Simulation summary

Formula, Case, Functional, Remark, Result
α-cristobalite SiO2(101) surface with 4.9 single silanols/nm², "etch step (*O)3SiCl + H2O(g) → (*O)3Si(OH) + HCl(g) (H2O replacing Cl), 1.63 nm² supercell", HSE06-D3(BJ)//r2SCAN+rVV10 with a CCSD(T) cluster correction, r2SCAN+rVV10 missed its lab check on barriers; a higher saddle may lie on the way, activation barrier (from the adsorbed state) 1.23 eV; transition-state energy (relative to the separated reactants) 0.51 eV; reverse barrier (from the adsorbed products) 1.06 eV
"biaxially strained H-covered Si(001)-(2×1), ε = +3.0%", "reaction PH3(g) + H* → PH2* + H2(g) (exchange with a surface group; the two bonds swap partners) at a surface Si atom, surface cell area 2.51 nm²", r2SCAN+rVV10, not checked against measurements, "activation barrier (from the adsorbed state) 2.15 eV; transition-state energy (relative to the separated reactants) 1.91 eV; reverse barrier (from the adsorbed products) 2.20 eV; overall barrier (largest rise from any state to a later one, desorption included) 2.15 eV"
otherwise H-passivated Si(110) surface, "reaction PH3(g) → PH2* + H* (dissociative adsorption) at two bonded surface atoms (bare Ge and bare Ge), surface cell area 1.25 nm²", HSE06-D3(BJ)//r2SCAN+rVV10, r2SCAN+rVV10 missed its lab check on barriers, activation barrier (from the adsorbed state) 0.87 eV; transition-state energy (relative to the separated reactants) -0.15 eV; reverse barrier 1.67 eV